Simulation summary

Li8SiGeO8 (Amm2)
functional: DFT (PBE)
static dielectric constant κ: 7.4

Ag3CuI4 (P-43m)
functional: DFT (PBE)
remark: doubtful
static dielectric constant κ: 7.8

SiGeC2 (Cm)
functional: DFT (PBEsol)
static dielectric constant κ: 10.9

Al3PAs2 (I-4m2)
functional: DFT (PBE)
static dielectric constant κ: 11.2